Simulation summary

[r2SCAN] Cu5 Sn1 (#155): density of electronic states g(E) within roughly 0.4 eV on either side of the Fermi level = 0.279 states/eV per atom
[HSE12] Al4 Os1 Ru1 (#26), periodic 1/1 multilayer: density of electronic states g(E) within roughly 0.4 eV on either side of the Fermi level = 0.254 states/eV per atom
[LDA] Pb1 Ti2 (#63): density of electronic states g(E) within roughly 0.4 eV on either side of the Fermi level = 1.181 states/eV per atom
[r2SCAN] Hf2Sn (I4/mmm): density of electronic states g(E) within roughly 0.4 eV on either side of the Fermi level = 0.550 states/eV per atom
[r2SCAN] Fe1 Ni1 Rh2 Zr8 (#89), periodic 1/1 multilayer: density of electronic states g(E) within roughly 0.4 eV on either side of the Fermi level = 1.150 states/eV per atom
[vdW-DF-cx] Au4 Lu1 Mg2 Y1 Zn4 (#13), periodic 2/2 multilayer: density of electronic states g(E) within roughly 0.4 eV on either side of the Fermi level = 0.438 states/eV per atom
[HSEsol] Cu3 Ti2 (#139): density of electronic states g(E) within roughly 0.4 eV on either side of the Fermi level = 0.419 states/eV per atom, spin polarisation in the vicinity of the Fermi level = -14.59 %, largest local spin magnetic moment μ_spin = 0.572 μ_B
[PBEsol] As1 P1 Ta2 (#44), periodic 3/3 multilayer: density of electronic states g(E) within roughly 0.4 eV on either side of the Fermi level = 0.198 states/eV per atom
[r2SCAN+D4] Al1 Bi4 In1 Sr2 (#51), periodic 2/2 multilayer (remark: doubtful: the k-mesh, or the interpolation on it, may be too coarse): density of electronic states g(E) within roughly 0.4 eV on either side of the Fermi level = 0.424 states/eV per atom
[MN15-L] Ti1 V3 (#129): density of electronic states g(E) within roughly 0.4 eV on either side of the Fermi level = 1.525 states/eV per atom
[PBEsol] Fe1 Mn1 (#63): density of electronic states g(E) within roughly 0.4 eV on either side of the Fermi level = 1.348 states/eV per atom
[MS0] Al2 Ni1 Sc1 (#63): density of electronic states g(E) within roughly 0.4 eV on either side of the Fermi level = 0.416 states/eV per atom
[r2SCAN+D3(BJ)-ATM] Y5P (R-3m): density of electronic states g(E) within roughly 0.4 eV on either side of the Fermi level = 1.226 states/eV per atom
[HISS] Cu1 Ir1 Zr4 (#123): density of electronic states g(E) within roughly 0.4 eV on either side of the Fermi level = 0.476 states/eV per atom
[TPSS] Mo1 N2 Nb1 (#194): density of electronic states g(E) within roughly 0.4 eV on either side of the Fermi level = 0.285 states/eV per atom
[WC] Ta4V2FeRu (P4/mmm), 1 + 1 superlattice: density of electronic states g(E) within roughly 0.4 eV on either side of the Fermi level = 0.715 states/eV per atom, spin polarisation in the vicinity of the Fermi level = 5.18 %, largest local spin magnetic moment μ_spin = 0.614 μ_B, volumetric magnetocrystalline anisotropy Kmc (positive for easy axis, negative for easy plane) = -0.604 MJ/m³, orbital magnetic moment of the most magnetic element = 0.032 μ_B